DFT results

gas-phase reaction TeCl(NHtBu) → TeCl + NHtBu
functional: r²SCAN-D4//PBE0-D3(BJ)
remark: not checked against measurements; spin-orbit coupling is treated only roughly
BDE at 298 K: 206.2 kJ/mol

gas-phase reaction GaHBr2 → GaHBr + Br
functional: ωB97M-V//PBE0-D3(BJ)
remark: not checked against measurements
BDE at 298 K: 352.5 kJ/mol
Δ_rG (298 K, 1 bar): 312 kJ/mol
Δ_rG (500 K, 1 bar): 284 kJ/mol
Δ_rG (700 K, 1 bar): 256 kJ/mol

the gas-phase reaction WCl5(OiPr) → WCl5 + OiPr
functional: r²SCAN-D4//PBE0-D3(BJ)
remark: not checked against measurements; spin-orbit coupling is treated only roughly
BDE at 298 K: 291.8 kJ/mol

gas-phase reaction CrO → Cr + O
functional: ωB97M-V//PBE0-D3(BJ)
remark: not checked against measurements; unsure, as CCSD(T) disagrees
BDE at 298 K: 408.4 kJ/mol
Δ_rG (298 K, 1 bar): 379 kJ/mol
Δ_rG (500 K, 1 bar): 359 kJ/mol
Δ_rG (700 K, 1 bar): 339 kJ/mol

gas-phase reaction Sb(NMe2)3 → Sb(NMe2)2 + NMe2
functional: r²SCAN-D4//PBE0-D3(BJ)
remark: not checked against measurements
BDE at 298 K: 205.8 kJ/mol

gas-phase reaction Al(NMe2)2(OH) → Al(NMe2)(OH) + NMe2
functional: ωB97M-V//PBE0-D3(BJ) in PySCF
remark: not checked against measurements
BDE at 298 K: 386.3 kJ/mol

gas-phase reaction W(tBu)Cl5 → WCl5 + tBu
functional: r²SCAN-D4//PBE0-D3(BJ)
remark: spin-orbit coupling is treated only roughly
BDE at 298 K: 49.3 kJ/mol

gas-phase reaction La(acac)3 → La(acac)2 + acac, acac: acetylacetonato
functional: r²SCAN-D4//PBE0-D3(BJ)
remark: not checked against measurements
BDE at 298 K: 455.1 kJ/mol

gas-phase reaction SiMe3Br → SiMe2Br + Me
functional: CCSD(T)//PBE0-D3(BJ)
BDE at 298 K: 384.3 kJ/mol

gas-phase reaction Hf(NMe2)4(PH3) → Hf(NMe2)4 + PH3
functional: ωB97M(2)//PBE0-D3(BJ)
remark: not checked against measurements
BDE at 298 K: 17.2 kJ/mol

gas-phase reaction Co(acac)3 → Co(acac)2 + acac, acac: acetylacetonato
functional: r²SCAN-D4//PBE0-D3(BJ)
remark: not checked against measurements; the functionals disagree widely
BDE at 298 K: 248.6 kJ/mol

gas-phase reaction AlCl2(NEtMe) → AlCl2 + NEtMe
functional: ωB97M(2)//PBE0-D3(BJ)
remark: not checked against measurements
BDE at 298 K: 392.1 kJ/mol

gas-phase reaction Ga(NH2)2(NMe2) → Ga(NH2)2 + NMe2
functional: CCSD(T)//PBE0-D3(BJ)
remark: not checked against measurements
BDE at 298 K: 326.9 kJ/mol

gas-phase reaction TaCl5(SMe2) → TaCl5 + Me2S
functional: ωB97M(2)//PBE0-D3(BJ)
remark: not checked against measurements
BDE at 298 K: 94.6 kJ/mol

gas-phase reaction GaH3(NH3) → GaH3 + NH3
functional: PBE0-D3(BJ)
remark: this method missed its lab check
BDE at 298 K: 85.6 kJ/mol
reaction entropy change at 298 K, 1 bar: 127 J/(mol K)

the gas-phase reaction AlMe3(SMe2) → AlMe3 + Me2S
functional: PBE0-D3(BJ)
remark: this method missed its lab check
BDE at 298 K: 76.2 kJ/mol
reaction entropy change at 298 K, 1 bar: 155 J/(mol K)

gas-phase reaction TaCl5(C2H4) → TaCl5 + C2H4
functional: ωB97M-V//PBE0-D3(BJ)
remark: not checked against measurements
BDE at 298 K: 28.1 kJ/mol
Δ_rG (298 K, 1 bar): -15 kJ/mol
Δ_rG (500 K, 1 bar): -44 kJ/mol
Δ_rG (700 K, 1 bar): -71 kJ/mol

gas-phase reaction InCl2(SH) → InCl2 + SH
functional: PBE0-D3(BJ)
remark: not checked against measurements
BDE at 298 K: 287.2 kJ/mol
reaction entropy change at 298 K, 1 bar: 146 J/(mol K)

gas-phase reaction SiH3Br → SiH3 + Br
functional: PBE0-D3(BJ)
BDE at 298 K: 376.2 kJ/mol
reaction entropy change at 298 K, 1 bar: 129 J/(mol K)

gas-phase reaction Al(NMe2)(OH)2 → Al(NMe2)(OH) + OH
functional: PBE0-D3(BJ)
remark: not checked against measurements
BDE at 298 K: 512.0 kJ/mol
reaction entropy change at 298 K, 1 bar: 156 J/(mol K)

the gas-phase reaction W(C2H4)(CO)5 → W(CO)5 + C2H4
functional: ωB97M(2)//PBE0-D3(BJ)
remark: this method missed its lab check
BDE at 298 K: 153.2 kJ/mol

the gas-phase reaction Zr(NMe2)2(OH)2 → Zr(NMe2)(OH)2 + NMe2
functional: CCSD(T)//PBE0-D3(BJ)
remark: not checked against measurements
BDE at 298 K: 357.2 kJ/mol

gas-phase reaction Cr(CO)5(thf) → Cr(CO)4(thf) + CO, thf: tetrahydrofuran
functional: ωB97M-V//PBE0-D3(BJ)
remark: this method missed its lab check
BDE at 298 K: 123.8 kJ/mol
Δ_rG (298 K, 1 bar): 78 kJ/mol
Δ_rG (500 K, 1 bar): 46 kJ/mol
Δ_rG (700 K, 1 bar): 13 kJ/mol

gas-phase reaction MnI(CO)5 → Mn(CO)5 + I
functional: ωB97M-V//PBE0-D3(BJ)
BDE at 298 K: 221.5 kJ/mol
Δ_rG (298 K, 1 bar): 179 kJ/mol
Δ_rG (500 K, 1 bar): 150 kJ/mol
Δ_rG (700 K, 1 bar): 120 kJ/mol

the gas-phase reaction PtI → Pt + I
functional: PBE0-D3(BJ)
remark: not checked against measurements; spin-orbit coupling is treated only roughly; a ground state's spin is unsure
BDE at 298 K: 231.9 kJ/mol
reaction entropy change at 298 K, 1 bar: 97 J/(mol K)

the gas-phase reaction MgCpEt → MgCp + Et
functional: ωB97M-V//PBE0-D3(BJ)
remark: not checked against measurements
BDE at 298 K: 250.7 kJ/mol
Δ_rG (298 K, 1 bar): 204 kJ/mol
Δ_rG (500 K, 1 bar): 170 kJ/mol
Δ_rG (700 K, 1 bar): 136 kJ/mol

gas-phase reaction Nb(SiMe3)Cl4 → NbCl4 + SiMe3
functional: CCSD(T)//PBE0-D3(BJ)
remark: not checked against measurements
BDE at 298 K: 165.7 kJ/mol

gas-phase reaction SnCl4(SMe2) → SnCl4 + Me2S
functional: ωB97M(2)//PBE0-D3(BJ)
remark: not checked against measurements
BDE at 298 K: 44.6 kJ/mol

gas-phase reaction Ru(EtCp)(dmpd) → Ru(dmpd) + EtCp, dmpd: 2,4-dimethylpentadienyl
functional: PBE0-D3(BJ)
remark: not checked against measurements
BDE at 298 K: 512.8 kJ/mol
reaction entropy change at 298 K, 1 bar: 236 J/(mol K)

gas-phase reaction IrI4 → IrI3 + I
functional: ωB97M-V//PBE0-D3(BJ)
remark: not checked against measurements; unsure, as CCSD(T) disagrees; a ground state's spin is unsure
BDE at 298 K: 136.0 kJ/mol
Δ_rG (298 K, 1 bar): 97 kJ/mol
Δ_rG (500 K, 1 bar): 69 kJ/mol
Δ_rG (700 K, 1 bar): 40 kJ/mol

gas-phase reaction AsCl2(OMe) → AsCl2 + OMe
functional: r²SCAN-D4//PBE0-D3(BJ)
remark: not checked against measurements
BDE at 298 K: 289.0 kJ/mol

gas-phase reaction In(iBu)3 → In(iBu)2 + iBu
functional: PBE0-D3(BJ)
remark: not checked against measurements
BDE at 298 K: 237.6 kJ/mol
reaction entropy change at 298 K, 1 bar: 205 J/(mol K)